formula; case; method; remark; work function [eV]
GeSeTe; 2D form; SOGGA; doubtful; 4.97
INW; 2D form; r2SCAN; -; 3.47
WSO6; sheet; PBEsol; doubtful; 9.16
ZrSnSe4; sheet, +1% biaxial strain in its plane; r²SCAN+rVV10; -; 6.26